Computed values

Task: estimate the PBEsol on HSE06 geometries result for Cl at the O position neighboring Mg at the Zr position in monoclinic zirconia (P21/c) (charge -2, spin 1/2, on the O site with 3 Zr at a mean 2.09 Å, about C1 symmetry, nucleus: Zr with 7 O at 2.05 to 2.29 Å, 3.29 Å from the atom with the most spin) (remark: hardly checked against measurements for such a metal; the orbital term is left out, and may be large; the isotropic part lacks core polarization).
Answer: anisotropic component (A∥ − A_iso)/2 of the ⁹¹Zr hyperfine tensor -1.46 MHz

Q: What does r²SCAN on HSE06 geometries give for W on Hf's site next to Y on Hf's site in HfZrO4 (Pc) (polar orthorhombic phase, Hf and Zr in alternate (001) planes, charge 0, spin 1/2, about C1 symmetry, nucleus: Zr with 7 O at 2.02 to 2.27 Å, 3.41 Å from the atom with the most spin) (remark: hardly checked against measurements for such a metal; the isotropic part lacks core polarization; in a test radical the isotropic part was over 25% off the all-electron value)?
A: The anisotropic component (A∥ − A_iso)/2 of the ⁹¹Zr hyperfine tensor is -0.66 MHz.